tetragonal PdCs₂F₄ (P4/mmm, no. 123), Ba incorporated on the Cs sublattice (Ba_Cs), 1 in 8
functional: DFT (LDA)
remark: doubtful: it includes the strain energy of another functional's geometry
substitutional energy: -2.05 eV

LiMnO2 (Fddd), Pb substituting for Li, 1 in 8
functional: DFT-r2SCAN
substitutional energy: 5.14 eV

trigonal Al₂NP (P3m1, no. 156), O incorporated on the P sublattice (O_P) (site 2 of 2), 1 in 8
functional: DFT-HSE06
remark: doubtful: it includes the strain energy of another functional's geometry
substitutional energy: -3.43 eV

tetragonal Al₄Fe₂Sc (I4/mmm, no. 139), Ge incorporated on the Al sublattice (Ge_Al), 1 in 16
functional: DFT-PBEsol
substitutional energy: 0.02 eV

monoclinic LN (Pm, no. 6), P incorporated on the O sublattice (P_O) (2-fold site), 1 in 18
functional: AM05
remark: doubtful: it includes the strain energy of another functional's geometry
substitutional energy: 6.09 eV

AgAl4 (I4/mmm), Pd substituting for Ag, 1 in 5
functional: r2SCAN+rVV10
remark: doubtful: it includes the strain energy of another functional's geometry
substitutional energy: -1.67 eV

tetragonal RhPdBaGe₂ (I4̄m2, no. 119), In incorporated on the Pd sublattice (In_Pd), 1 in 5
functional: DFT-PBEsol
substitutional energy: 1.55 eV

trigonal ordered Hg₀.₃₇₅Zn₀.₆₂₅S₀.₇₅Se₀.₂₅ (P3m1, no. 156), Ga incorporated on the Hg sublattice (Ga_Hg) (site 3 of 3), 1 in 9
functional: PET-MAD-S 1.6 (machine-learned potential)
substitutional energy: -1.29 eV